First-principles data

When the gas-phase dissociative electron attachment e⁻ + ReOCl2 → ReOCl + Cl⁻ is calculated with PBE0-D3(BJ)//ωB97X-D3(BJ) (remark: not checked against measurements), the 0 K thermochemical threshold energy is 0.81 eV.

We ran ωB97M-V//ωB97X-D3(BJ) on the gas-phase dissociative electron attachment e⁻ + Mo(EtCp)2 → Mo(EtCp) + EtCp⁻ (remark: not checked against measurements) and found that its 0 K thermochemical threshold energy is 3.89 eV.

When the gas-phase dissociative ionization e⁻ + AlH3(NMe3) → AlH3⁺ + NMe3 + 2 e⁻ is calculated with ωB97M-V//ωB97X-D3(BJ) (remark: not checked against measurements), the 0 K thermochemical threshold energy is 11.74 eV.

When the dissociative attachment process e + IrO4 → O⁻ + IrO3 in the gas phase is calculated with CCSD(T)//ωB97X-D3(BJ) (remark: not checked against measurements; some of this molecule's thresholds have a large triples correction; spin-contaminated), the 0 K thermochemical threshold energy is 1.23 eV.

When the gas-phase dissociative ionization e⁻ + LaCl3(PH3) → LaCl2(PH3)⁺ + Cl + 2 e⁻ is calculated with ωB97M-V//ωB97X-D3(BJ) (remark: not checked against measurements), the 0 K thermochemical threshold energy is 10.80 eV.

We ran B2GP-PLYP-D3(BJ)//ωB97X-D3(BJ) on the gas-phase ion-pair formation e⁻ + TeMe(vinyl) → TeMe⁻ + C2H3⁺ + e⁻ (remark: not checked against measurements) and found that its 0 K thermochemical threshold energy is 9.61 eV.

We ran r2SCAN-D4//ωB97X-D3(BJ) on the gas-phase dissociative electron attachment e⁻ + AsH2(tBu) → AsH2 + tBu⁻ (remark: not checked against measurements) and found that its 0 K thermochemical threshold energy is 2.35 eV.

We ran PBE0-D3(BJ)//ωB97X-D3(BJ) on the gas-phase dissociative ionization e⁻ + SiCl(OSiH3) → SiCl⁺ + SiH3O + 2 e⁻ (remark: not checked against measurements) and found that its 0 K thermochemical threshold energy is 12.70 eV.

We ran PBE0-D3(BJ)//ωB97X-D3(BJ) on the gas-phase ion-pair formation e⁻ + InCl(OiPr) → In(OiPr)⁺ + Cl⁻ + e⁻ (remark: not checked against measurements) and found that its 0 K thermochemical threshold energy is 6.67 eV.

We ran r2SCAN-D4//ωB97X-D3(BJ) on the gas-phase dissociative ionization e⁻ + PCl2(OtBu) → PCl(OtBu) + Cl⁺ + 2 e⁻ (remark: not checked against measurements) and found that its 0 K thermochemical threshold energy is 16.46 eV.

When the gas-phase dissociative electron attachment e⁻ + GeEtCl2 → GeEtCl + Cl⁻ is calculated with CCSD(T)//ωB97X-D3(BJ) (remark: not checked against measurements), the 0 K thermochemical threshold energy is -0.89 eV.

We ran PBE0-D3(BJ)//ωB97X-D3(BJ) on the gas-phase dissociative electron attachment e⁻ + GeCl3(OSiMe3) → GeCl2(OSiMe3) + Cl⁻ (remark: not checked against measurements) and found that its 0 K thermochemical threshold energy is 0.32 eV.